Simulation summary

We ran PBEsol with Hubbard-I f levels on EuCu4As2 (R-3m) and found that its calculated gap in the Hubbard-I limit, where it is zero or a 4f level sets it is 0.0 eV.